According to r²SCAN, Sc<sub>3</sub>IrIn<sub>2</sub> (space group #65) has a unscreened plasma energy of free electrons of 2.83 eV, a least unscreened plasma energy over polarisations of 2.12 eV, a lowest plasmon of 13.05 eV, a sunlight absorbed by an opaque piece of 45 %, a daylight through a 10 nm film of 26 % and a width of hyperbolic range of 0.00 eV.
At the r²SCAN level, YMg3Pt2 (space group C2/m) shows a unscreened plasma energy of free electrons of 4.03 eV, a least unscreened plasma energy over polarisations of 3.06 eV, a lowest plasmon of 11.39 eV, a plasmonic quality −ε1/ε2 at 633 nm of 0.62, a sunlight absorbed by an opaque piece of 33 % and a daylight through a 10 nm film of 33 %.
At the r²SCAN level, CaPd<sub>6</sub>Au<sub>2</sub> (space group #136) shows a unscreened plasma energy of free electrons of 3.73 eV, a least unscreened plasma energy over polarisations of 3.65 eV, a plasmonic quality −ε1/ε2 at 633 nm of 0.33, a sunlight absorbed by an opaque piece of 38 %, a daylight through a 10 nm film of 29 % and a width of hyperbolic range of 0.00 eV.
At the r²SCAN level, Sc2Pd3Si2 (space group Pbam) shows a unscreened plasma energy of free electrons of 2.49 eV, a least unscreened plasma energy over polarisations of 1.93 eV, a lowest plasmon of 14.80 eV, a sunlight absorbed by an opaque piece of 47 %, a daylight through a 10 nm film of 26 % and a width of hyperbolic range of 0.00 eV.
According to r²SCAN, ScMgRuCu (space group F-43m) has a unscreened plasma energy of free electrons of 3.26 eV, a lowest plasmon of 12.96 eV, a plasmonic quality −ε1/ε2 at 633 nm of 0.35, a sunlight absorbed by an opaque piece of 35 %, a daylight through a 10 nm film of 32 % and a mean interband ε2 from 800 to 2500 nm of 64.
According to r²SCAN, ScNiC<sub>2</sub> (space group #129) has a unscreened plasma energy of free electrons of 3.94 eV, a lowest plasmon of 14.05 eV, a plasmonic quality −ε1/ε2 at 633 nm of 0.05, a sunlight absorbed by an opaque piece of 51 %, a daylight through a 10 nm film of 30 % and a width of hyperbolic range of 0.00 eV.
At the r2SCAN+rVV10 level, RbI<sub>2</sub>Br<sub>4</sub> (space group #70) shows a unscreened plasma energy of free electrons of 1.66 eV, a least unscreened plasma energy over polarisations of 0.02 eV, a lowest plasmon of 1.22 eV, an interband onset of 1.72 eV, a width of clear window above plasmon of 0.50 eV and a sunlight absorbed by an opaque piece of 81 %.
At the r²SCAN level, LaCuAl (space group #62) shows a unscreened plasma energy of free electrons of 3.49 eV, a least unscreened plasma energy over polarisations of 2.62 eV, a lowest plasmon of 12.95 eV, a sunlight absorbed by an opaque piece of 40 %, a daylight through a 10 nm film of 18 % and a width of hyperbolic range of 0.00 eV.
According to r²SCAN, Ni2RuCu (space group P4/mmm) has a unscreened plasma energy of free electrons of 5.61 eV, a least unscreened plasma energy over polarisations of 4.39 eV, a plasmonic quality −ε1/ε2 at 633 nm of 0.75, a sunlight absorbed by an opaque piece of 25 %, a daylight through a 10 nm film of 14 % and a width of hyperbolic range of 0.00 eV.
At the r²SCAN level, SrRh<sub>2</sub>Zn<sub>2</sub> (space group #139) shows a unscreened plasma energy of free electrons of 3.89 eV, a least unscreened plasma energy over polarisations of 3.32 eV, a lowest plasmon of 11.27 eV, a plasmonic quality −ε1/ε2 at 633 nm of 0.47, a sunlight absorbed by an opaque piece of 39 % and a daylight through a 10 nm film of 37 %.
According to r²SCAN, Ti<sub>4</sub>RuIr<sub>3</sub> (space group #69) has a unscreened plasma energy of free electrons of 5.51 eV, a least unscreened plasma energy over polarisations of 4.57 eV, a lowest plasmon of 11.74 eV, a sunlight absorbed by an opaque piece of 43 %, a daylight through a 10 nm film of 14 % and a width of hyperbolic range of 0.00 eV.
At the r²SCAN level, Ca2MgZn3In4 (space group P-4m2) shows a unscreened plasma energy of free electrons of 5.44 eV, a least unscreened plasma energy over polarisations of 3.80 eV, a lowest plasmon of 11.57 eV, a plasmonic quality −ε1/ε2 at 633 nm of 0.22, a sunlight absorbed by an opaque piece of 37 % and a daylight through a 10 nm film of 20 %.
At the r²SCAN level, AuSn<sub>3</sub>P<sub>2</sub> (space group #139) shows a unscreened plasma energy of free electrons of 7.04 eV, a least unscreened plasma energy over polarisations of 5.91 eV, a lowest plasmon of 15.73 eV, a plasmonic quality −ε1/ε2 at 633 nm of 0.65, a sunlight absorbed by an opaque piece of 26 % and a daylight through a 10 nm film of 13 %.
According to r²SCAN, Sc<sub>8</sub>CS<sub>3</sub> (space group #166) has a unscreened plasma energy of free electrons of 2.02 eV, a least unscreened plasma energy over polarisations of 1.69 eV, a lowest plasmon of 14.37 eV, a plasmonic quality −ε1/ε2 at 633 nm of 0.06, a sunlight absorbed by an opaque piece of 50 % and a daylight through a 10 nm film of 41 %.
According to r²SCAN, Sr<sub>2</sub>MgAu<sub>4</sub>In<sub>3</sub> (space group #115) has a unscreened plasma energy of free electrons of 4.77 eV, a least unscreened plasma energy over polarisations of 4.22 eV, a lowest plasmon of 8.94 eV, a plasmonic quality −ε1/ε2 at 633 nm of 0.96, a sunlight absorbed by an opaque piece of 30 % and a daylight through a 10 nm film of 33 %.
At the r2SCAN+rVV10 level, Ba<sub>2</sub>Pt<sub>2</sub>Al (space group #166) shows a unscreened plasma energy of free electrons of 3.43 eV, a least unscreened plasma energy over polarisations of 1.83 eV, a lowest plasmon of 7.27 eV, a plasmonic quality −ε1/ε2 at 633 nm of 0.14, a sunlight absorbed by an opaque piece of 47 % and a daylight through a 10 nm film of 42 %.